DFT results

According to GGA-PBEsol, Cd₃PbS₃Se (space group #123) has a volume per atom of 22 A^3/atom.
According to GGA-PBEsol, PuGe (space group #62) (+1.5% biaxial (100) strain at constant perpendicular cell length) has a nearest-neighbor distance averaged over all atoms of 2.807 Å, a min. Pu–1NN distance of 2.970 Å and a d_max from Pu to its first coordination shell of 3.431 Å.
At the r²SCAN level, CoNiSi₂ (space group #26) shows a b-axis length of 5.775 Å, a c of 5.181 Å, a mass density of 6.188 g/cm^3, a nearest-neighbor distance averaged over all atoms of 2.259 Å, a min. Si–1NN distance of 2.245 Å and a d_max from Si to its first coordination shell of 2.589 Å.
According to DFT-LDA, HfAu4Zn (space group C2/m) has a D(E) averaged from about 0.2 eV below to about 0.2 eV above EF of 0.307 states/eV per atom.
At the HSE level, lead metasilicate (PbSiO₃) (space group #59) shows a calculated direct gap Eg,dir of 4.771 eV, a directional harmonic mean hole mass ⟨1/mh*⟩⁻¹ of 1.065 m₀ and a median energy of optical transitions of 8.894 eV.
According to r²SCAN, Fe₃Pd (space group #59) has a mass density of 8.677 g/cm^3, a nearest-neighbor distance averaged over all atoms of 2.525 Å, a length of lattice vector a of 4.401 Å, a b-axis length of 5.072 Å, a c of 4.697 Å and an average Fe-site bond length (12 nearest neighbors) of 2.653 Å.
At the DFT-LDA level, InMnAu2 (space group Fm-3m) shows a D(E) averaged from about 0.2 eV below to about 0.2 eV above EF of 0.413 states/eV per atom, a ⟨vF⟩ of 7.861 10⁵ m/s, a DOS spin polarization near EF of -24.78 % and a largest local spin magnetic moment μ_spin of 3.709 Bohr magnetons.
At the GGA-PBEsol level, Sn₃SeTe₂ (space group #139) (uniaxially strained by +1.5% along [001]) shows an energy relative to the unstrained structure of 2.583 meV per atom and a uniaxial normal stress (compression negative) of 1.820 GPa.
At the MACE-MPA-0 (machine-learned potential) level, Sc2Hf5ZrN8 (space group I4/mmm) (-2% biaxial strain in the (110) plane) shows a volume per atom of 11 A^3/atom.
According to HSE, ordered Si₀.₅Ge₀.₃₇₅Sn₀.₁₂₅ (space group #38) has a calculated band gap of 0.5 eV.
At the Stillinger-Weber (force field) level, ordered HgSe₀.₁₂₅Te₀.₈₇₅ (space group #25) ((001) in-plane biaxial strain of +2.4%) shows a volume per atom of 34 A^3/atom.
At the GGA-PBEsol level, Fe₃Pt₄Si (space group #139) shows an isotropic aggregate VS of 2.360 km s⁻¹ and a Debye temperature from elastic constants of 331.5 K.
At the MACE-MPA-0 (machine-learned potential) level, Sr₂NbO₄ (space group #139) shows a compression modulus of 118 GPa.
At the PET-MAD-S 1.6 (machine-learned potential) level, CdHg₃BeSe₅ (space group #44) shows a compression modulus of 52 GPa.
At the HSE06+D3(BJ) level, C₆H₂B₂Cl₂O₄ (space group #2) (pressurized to 1 GPa) shows a calculated band gap of 4.4 eV.
At the r²SCAN level, Sr5S4Se (space group C2/m) shows a directional harmonic mean hole mass ⟨1/mh*⟩⁻¹ of 0.551 m₀.
At the r²SCAN level, NaGaTe₂ (space group #66) shows a volume per atom of 32 A^3/atom.
According to PET-OMat-S (machine-learned potential), Ag6Sn (space group R-3m) has a wavenumber of the lowest-lying optical phonon at the Brillouin zone centre (negative if imaginary) of 49.50 cm-1.
According to r2SCAN+D3(BJ), Mg4S2I3Br (space group Cm) (on the lattice of Mg4Se2I3Br) has a compression modulus of 18 GPa.
According to GGA-PBEsol, SrPd₂Si₂ (space group #129) has a compression modulus of 107 GPa.
According to r²SCAN, TiCu2Ga5 (space group I4/mmm) (+1% biaxial strain in the (001) plane) has a D(E) averaged from about 0.2 eV below to about 0.2 eV above EF of 0.280 states/eV per atom, an energy relative to the unstrained structure of 1.379 meV per atom and an average in-plane stress (tensile positive) of 1.330 GPa.
According to r²SCAN, Ru₄FeAl₃ (space group #123) has a total magnetic moment per atom of 0.0 μB/atom.
At the HSE level, Be₂Hf (space group #191) (uniaxially strained by +2.25% along [112̄0], zero transverse strain) shows a calculated band gap of 0.0 eV.
According to HSE, Ge₄P₅N₃ (space group #146) (using the Sn₄P₅N₃ cell parameters) has a D(E) averaged from about 0.4 eV below to about 0.4 eV above EF of 0.198 states/eV per atom.